First-principles data

formula  system  theory  remark  elastic constant C$_{44}$ [GPa]  elastic constant C$_{55}$ [GPa]  elastic constant C$_{66}$ [GPa]
vacancy-compensated Pb-doped Pca2₁ HfO$_2$, Pb on 6.25% of cation sites and vacancies on 3.12% of O sites  no applied stress, random alloy modelled by one Hf$_{30}$Pb$_2$O$_{62}$ SQS, single-domain, axis convention: 1 the longest axis, 3 parallel to P on the fluorite-referenced branch  GGA-PBEsol  not checked against measurements  85  81  108
polar Pca2₁ phase of HfO$_2$ with 6.25 cat.% Ce  no applied stress, random alloy modelled by one Hf$_{30}$Ce$_2$O$_{64}$ SQS, single-domain, axis convention: 1 the longest axis, 3 parallel to P on the fluorite-referenced branch  r²SCAN  not checked against measurements  94  87  128
polar Pca2₁ phase of ZrO$_2$ with 6.25 cat.% Ce  (001)-oriented film, ε = -3% (biaxial), one Zr$_{30}$Ce$_2$O$_{64}$ special quasirandom structure, monodomain, x1 along the long cell axis, x3 along P referenced to fluorite  r2SCAN+rVV10  not checked against measurements  90  100  147
ZrO$_2$ in the polar orthorhombic Pca2_1 structure with Ga replacing 6.25% and Sc replacing 6.25% of the cations, charge-balanced by vacancies on 3.12% of the O sites  no applied stress, random alloy modelled by one Zr$_{28}$Ga$_2$Sc$_2$O$_{62}$ SQS, single-domain, axis convention: 1 the longest axis, 3 parallel to P on the fluorite-referenced branch  r²SCAN  not checked against measurements; the polar phase is strongly distorted  57  44  70
vacancy-compensated Al-doped Pca2₁ HfO$_2$, Al on 6.25% of cation sites and vacancies on 1.56% of O sites  (111)-oriented film, ε = +1% (biaxial), one Hf$_{30}$Al$_2$O$_{63}$ special quasirandom structure, monodomain, x1 along the long cell axis, x3 along P referenced to fluorite  r2SCAN+rVV10  not checked against measurements  80  60  105
cerium-doped Pca2_1 HfO$_2$ (6.25% of cation sites) with the dopants filling neighbouring cation planes perpendicular to the polar c axis successively  zero external stress, Hf$_{30}$Ce$_2$O$_{64}$ periodic cell, one domain, index 1 for the long axis and 3 for the polar axis, pointing along P relative to fluorite  DFT-LDA  not checked against measurements  93  95  136
ZrO$_2$ in the polar orthorhombic Pca2_1 structure with Y replacing 6.25% and Gd replacing 6.25% of the cations, charge-balanced by vacancies on 3.12% of the O sites  no applied stress, random alloy modelled by one Zr$_{28}$Y$_2$Gd$_2$O$_{62}$ SQS, single-domain, axis convention: 1 the longest axis, 3 parallel to P on the fluorite-referenced branch  DFT-LDA  not checked against measurements; a more distorted form of the stress-free polar phase is lower  65  65  98
polar Pca2₁ phase of Hf$_{0.5}$Zr$_{0.5}$O$_2$ with 12.5 cat.% C  no applied stress, random alloy modelled by one Hf$_{14}$Zr$_{14}$C$_4$O$_{64}$ SQS, single-domain, axis convention: 1 the longest axis, 3 parallel to P on the fluorite-referenced branch  GGA-PBEsol  not checked against measurements  39  56  70
polar orthorhombic (Pca21) Hf0.5Zr0.5O2 with Al on 6.25% of the cation sites and Ta on 6.25% of the cation sites  (001) film at -2% biaxial strain, one quasi-random Hf14Zr14Al2Ta2O64 cell, single domain, axis 1 the long one and 3 along the polarization as counted from fluorite  r2SCAN+rVV10  not checked against measurements  94  98  134
polar Pca2₁ phase of Hf$_{0.5}$Zr$_{0.5}$O$_2$ with 3.12 cat.% Ti  no applied stress, random alloy modelled by one Zr$_{16}$Hf$_{15}$TiO$_{64}$ SQS, single-domain, axis convention: 1 the longest axis, 3 parallel to P on the fluorite-referenced branch  DFT-LDA  not checked against measurements  90  96  136
polar orthorhombic (Pca21) Hf0.5Zr0.5O2 with S on 6.25% of the anion sites  no applied stress, random alloy modelled by one Hf$_{16}$Zr$_{16}$O$_{60}$S$_4$ SQS, single-domain, axis convention: 1 the longest axis, 3 parallel to P on the fluorite-referenced branch  HSE  not checked against measurements  56  80  124
polar Pca2₁ phase of Hf$_{0.5}$Zr$_{0.5}$O$_2$ with 18.8 cat.% Ce  no applied stress, random alloy modelled by one Hf$_{13}$Zr$_{13}$Ce$_6$O$_{64}$ SQS, single-domain, axis convention: 1 the longest axis, 3 parallel to P on the fluorite-referenced branch  r2SCAN+rVV10  not checked against measurements  81  76  108
ZrO$_2$ in the polar orthorhombic Pca2_1 structure with Al replacing 6.25% and Ga replacing 6.25% of the cations, charge-balanced by vacancies on 3.12% of the O sites  no applied stress, random alloy modelled by one Zr$_{28}$Al$_2$Ga$_2$O$_{62}$ SQS, single-domain, axis convention: 1 the longest axis, 3 parallel to P on the fluorite-referenced branch  r2SCAN+rVV10  not checked against measurements; the polar phase is strongly distorted  66  49  64
polar orthorhombic (Pca21) Hf$_{0.5}$Zr$_{0.5}$O$_2$ with Mg on 3.12% of the cation sites and W on 3.12% of the cation sites  no applied stress, random alloy modelled by one Hf$_{15}$Zr$_{15}$MgWO$_{64}$ SQS, single-domain, axis convention: 1 the longest axis, 3 parallel to P on the fluorite-referenced branch  r2SCAN+rVV10  not checked against measurements  89  88  126
vacancy-compensated Gd-doped Pca2₁ Hf$_{0.5}$Zr$_{0.5}$O$_2$, Gd on 6.25% of cation sites and vacancies on 1.56% of O sites  (111)-oriented film, ε = -1% (biaxial), one Hf$_{15}$Zr$_{15}$Gd$_2$O$_{63}$ special quasirandom structure, monodomain, x1 along the long cell axis, x3 along P referenced to fluorite  r2SCAN+rVV10  not checked against measurements  88  86  122
polar o-phase (Pca21) HfO$_2$ containing uncompensated O vacancies at a site concentration of 1.56%  (111) film, biaxial misfit strain 0%, Hf$_{32}$O$_{63}$ computational cell, one domain, axis 1 longest, P defined relative to fluorite and pointing along axis 3  r2SCAN+rVV10  not checked against measurements  99  100  142
polar Pca2₁ phase of Hf$_{0.5}$Zr$_{0.5}$O$_2$ doped with N on 9.38% of anion sites and compensated by vacancies on 4.69% of O sites  no applied stress, random alloy modelled by one Hf$_{16}$Zr$_{16}$O$_{55}$N$_6$ SQS, single-domain, axis convention: 1 the longest axis, 3 parallel to P on the fluorite-referenced branch  HSE  not checked against measurements; the polar phase is strongly distorted; a more distorted form of the stress-free polar phase is lower  74  69  100
polar Pca2₁ phase of ZrO$_2$ with 6.25 cat.% Si  (111)-oriented film, ε = -1% (biaxial), one Zr$_{30}$Si$_2$O$_{64}$ special quasirandom structure, monodomain, x1 along the long cell axis, x3 along P referenced to fluorite  r²SCAN  not checked against measurements; the polar phase is strongly distorted  75  30  85
polar orthorhombic (Pca21) Hf0.5Zr0.5O2 with Se on 3.12% of the anion sites  stress-free, one quasi-random Hf16Zr16O62Se2 cell, single domain, axis 1 the long one and 3 along the polarization as counted from fluorite  r2SCAN+rVV10  not checked against measurements  63  90  127
polar Pca2₁ phase of HfO$_2$ with 6.25 cat.% Si  (111)-oriented film, ε = -1% (biaxial), one Hf$_{30}$Si$_2$O$_{64}$ special quasirandom structure, monodomain, x1 along the long cell axis, x3 along P referenced to fluorite  r²SCAN  not checked against measurements; the polar phase is strongly distorted  83  51  93
vacancy-compensated Ba-doped Pca2₁ HfO$_2$, Ba on 3.12% of cation sites and vacancies on 1.56% of O sites  (111)-oriented film, ε = +3% (biaxial), one Hf$_{31}$BaO$_{63}$ special quasirandom structure, monodomain, x1 along the long cell axis, x3 along P referenced to fluorite  r²SCAN  not checked against measurements  74  11  83
polar orthorhombic (Pca21) ZrO2 with Mg on 3.12% of the cation sites and compensating vacancies on 1.56% of the O sites  (111) film at -2% biaxial strain, one quasi-random Zr31MgO63 cell, single domain, axis 1 the long one and 3 along the polarization as counted from fluorite  r²SCAN  not checked against measurements  83  83  118
vacancy-compensated La-doped Pca2₁ Hf$_{0.5}$Zr$_{0.5}$O$_2$, La on 12.5% of cation sites and vacancies on 3.12% of O sites  (001)-oriented film, ε = 0% (biaxial), one Hf$_{14}$Zr$_{14}$La$_4$O$_{62}$ special quasirandom structure, monodomain, x1 along the long cell axis, x3 along P referenced to fluorite  r2SCAN+rVV10  not checked against measurements  73  61  79
polar Pca2₁ phase of ZrO$_2$ doped with N on 6.25% of anion sites and compensated by vacancies on 3.12% of O sites  zero external stress, Zr$_{32}$O$_{58}$N$_4$ periodic cell, one domain, index 1 for the long axis and 3 for the polar axis, pointing along P relative to fluorite  GGA-PBEsol  not checked against measurements; the polar phase is strongly distorted; a more distorted form of the stress-free polar phase is lower  69  66  92